First-principles data

| Formula | Functional | W$_{sep}$ [J/m2] | d$_{min}$ (film–substrate) [Å] | Contact potential difference Φ(film) − Φ(substrate) [eV] |
|---|---|---|---|---|
| α-V$_2$C(111) grown on 1T'-MoTe$_2$(001) | r²SCAN+rVV10 | 1.88 | 2.60 | -0.92 |